{"formula": "ordered Ba0.5Sr0.5BF5", "sg": "Imm2, orthorhombic", "xc": "evGW@r2SCAN", "theoretical band gap [eV]": 12.08}